Calculated properties

- monoclinic Au8Ba2Bi3P (Pm): PBEsol density 12.40 g/cm^3, average nearest-neighbor distance 2.779 angstrom, lattice parameter a 8.628 angstrom, b-axis length 4.665 angstrom, cell length c 9.170 angstrom, lattice angle β of the conventional cell 114.5 degrees
- tetragonal Mn5Te4 (I4/m): PBEsol density 7.886 g/cm^3, average nearest-neighbor distance 2.519 angstrom, lattice parameter a 9.232 angstrom, cell length c 3.879 angstrom, Mn-site bond distance averaged over the first neighbor shell 2.579 angstrom
- Pb3SeTe2 (I4/mmm): r²SCAN density 7.982 g/cm^3, average nearest-neighbor distance 3.149 angstrom, lattice parameter a 4.547 angstrom, cell length c 19.23 angstrom, Pb-site bond length averaged over the 6 nearest neighbours 3.214 angstrom
- tetragonal FrRb2TaTe4 (P-42m), P222 ordered phase, 67% dissimilar pairs: HSE06 density 4.772 g/cm^3, average nearest-neighbor distance 3.029 angstrom, lattice parameter a 9.206 angstrom, cell length c 8.914 angstrom
- orthorhombic Au3AgIn3Sb2 (C222_1): r²SCAN density 9.884 g/cm^3, average nearest-neighbor distance 2.809 angstrom, lattice parameter a 6.667 angstrom, b-axis length 19.66 angstrom, cell length c 6.598 angstrom
- ErAlSi2 (P-3m1): PBEsol density 5.475 g/cm^3, average nearest-neighbor distance 2.552 angstrom, lattice parameter a 4.071 angstrom, cell length c 10.58 angstrom, Er-site bond length averaged over the 9 nearest neighbours 2.998 angstrom
- monoclinic LuScGe2O7 (C2): r²SCAN density 5.536 g/cm^3, average nearest-neighbor distance 1.824 angstrom, lattice parameter a 6.749 angstrom, b-axis length 8.828 angstrom, cell length c 4.911 angstrom, lattice angle β of the conventional cell 101.9 degrees
- orthorhombic Cd2Sn2STe3 (Pmmm): r²SCAN density 6.465 g/cm^3, average nearest-neighbor distance 2.965 angstrom, lattice parameter a 4.259 angstrom, b-axis length 6.177 angstrom, cell length c 8.563 angstrom, Cd-site bond length averaged over the 6 nearest neighbours 3.043 angstrom
- cubic Cs2KVBr6 (Fm-3m), collinear AFM, moments changing sign from one (001) plane to the next: r²SCAN density 3.832 g/cm^3, average nearest-neighbor distance 2.895 angstrom
- trigonal NiCu4In3 (P3m1): PBEsol density 8.518 g/cm^3, average nearest-neighbor distance 2.555 angstrom, lattice parameter a 2.976 angstrom, Ni-site bond length averaged over the 6 nearest neighbours 2.422 angstrom
- Ba2Mg4Ni2ZnCd (P4mm): r²SCAN density 4.516 g/cm^3, average nearest-neighbor distance 2.820 angstrom, lattice parameter a 4.431 angstrom, cell length c 24.98 angstrom, Ni-site bond length averaged over the 5 nearest neighbours 2.712 angstrom
- Y5Ga4 (C2/m): r²SCAN density 5.386 g/cm^3, average nearest-neighbor distance 2.833 angstrom, lattice parameter a 10.90 angstrom, b-axis length 4.419 angstrom, cell length c 10.02 angstrom, lattice angle β of the conventional cell 112.4 degrees
- trigonal Ta2TiSiC4 (P3m1), P3m1 ordered phase, 30% dissimilar pairs: r²SCAN density 7.823 g/cm^3, average nearest-neighbor distance 1.997 angstrom, lattice parameter a 3.285 angstrom, cell length c 22.07 angstrom
- monoclinic CsRbF4 (C2/m): r²SCAN density 4.233 g/cm^3, average nearest-neighbor distance 2.246 angstrom
- orthorhombic Sr2LuInTe4 (Imma), C2/m ordered phase, 62% dissimilar pairs: r²SCAN density 5.863 g/cm^3, average nearest-neighbor distance 3.168 angstrom, lattice parameter a 9.153 angstrom, b-axis length 12.99 angstrom, cell length c 9.295 angstrom
- rhombohedral HfSb (R3m): r²SCAN density 10.29 g/cm^3, average nearest-neighbor distance 2.872 angstrom, lattice parameter a 3.992 angstrom, cell length c 21.07 angstrom, minimum pair distance r_min around Hf sites 2.845 angstrom
- CsGeI2Br (Pmmm): r²SCAN density 4.546 g/cm^3, average nearest-neighbor distance 3.120 angstrom, lattice parameter a 4.411 angstrom, b-axis length 5.479 angstrom, cell length c 8.150 angstrom, Ge-site bond length averaged over the 6 nearest neighbours 2.941 angstrom
- tetragonal MoPd2 (I4/mmm): PBEsol density 11.68 g/cm^3, average nearest-neighbor distance 2.724 angstrom, lattice parameter a 2.727 angstrom, cell length c 11.80 angstrom, Mo-site bond length averaged over the 12 nearest neighbours 2.725 angstrom
- monoclinic In2Ga2BAs5 (C2): HSE06 density 5.482 g/cm^3, average nearest-neighbor distance 2.412 angstrom, lattice parameter a 5.616 angstrom, b-axis length 29.02 angstrom, cell length c 5.610 angstrom, lattice angle β of the conventional cell 90.04 degrees
- tetragonal Ta6ON5 (I4/mmm): r²SCAN density 12.87 g/cm^3, average nearest-neighbor distance 2.089 angstrom, lattice parameter a 6.052 angstrom, cell length c 8.252 angstrom, Ta-site bond length averaged over the 4 nearest neighbours 2.114 angstrom
- Pd6Cu (C2/m): r²SCAN density 11.50 g/cm^3, average nearest-neighbor distance 2.697 angstrom, lattice parameter a 8.697 angstrom, b-axis length 3.845 angstrom, cell length c 6.127 angstrom, lattice angle β of the conventional cell 98.11 degrees
- tetragonal VNi (P4/mmm): r²SCAN density 7.843 g/cm^3, average nearest-neighbor distance 2.499 angstrom, lattice parameter a 2.499 angstrom, cell length c 3.718 angstrom, Ni-site bond length averaged over the 12 nearest neighbours 2.543 angstrom
- MgMnPt2N (P4/mmm): PBEsol (remark: not the ground state) density 11.83 g/cm^3, lattice parameter a 4.265 angstrom, Pt-site bond length averaged over the 2 nearest neighbours 2.133 angstrom
- cubic arsenic dioxide (Im-3m): r²SCAN+D3(BJ) density 5.349 g/cm^3, average nearest-neighbor distance 1.826 angstrom, lattice parameter a 7.358 angstrom, As-site bond length averaged over the 2 nearest neighbours 1.826 angstrom
- Sr2LuFeO6 (Fm-3m): r²SCAN density 6.572 g/cm^3, average nearest-neighbor distance 2.074 angstrom, lattice parameter a 7.976 angstrom, Lu-site bond length averaged over the 6 nearest neighbours 2.138 angstrom
- cubic PtCd7 (Fm-3m): r²SCAN (remark: doubtful) density 10.30 g/cm^3
- cubic Ti6RuPd (Pm-3): PBEsol density 6.676 g/cm^3, average nearest-neighbor distance 2.558 angstrom, lattice parameter a 4.974 angstrom, Ru-site bond length averaged over the 12 nearest neighbours 2.780 angstrom
- YSc4Ru5 (P4/mmm): r²SCAN density 7.577 g/cm^3, average nearest-neighbor distance 2.791 angstrom, lattice parameter a 3.236 angstrom, cell length c 16.20 angstrom, Ru-site bond distance averaged over the first neighbor shell 2.950 angstrom
- rhombohedral Fe2Co3Ni2 (R3m): r²SCAN density 8.722 g/cm^3, average nearest-neighbor distance 2.480 angstrom, lattice parameter a 2.482 angstrom, cell length c 43.45 angstrom, Fe-site bond length averaged over the 12 nearest neighbours 2.513 angstrom
- TaTiSe4 (P2/m): rev-vdW-DF2 density 6.940 g/cm^3, average nearest-neighbor distance 2.571 angstrom, lattice parameter a 6.059 angstrom, b-axis length 3.494 angstrom, cell length c 6.156 angstrom, lattice angle β of the conventional cell 90.03 degrees
- PtZnPb2O6 (R3), R3 order with 47% unlike pairs: PBEsol density 9.254 g/cm^3, average nearest-neighbor distance 2.043 angstrom, lattice parameter a 5.492 angstrom, cell length c 31.78 angstrom
- orthorhombic Nb4Mo2Si3Ge (Imma): r²SCAN density 7.697 g/cm^3, average nearest-neighbor distance 2.523 angstrom, lattice parameter a 7.096 angstrom, b-axis length 9.367 angstrom, cell length c 9.353 angstrom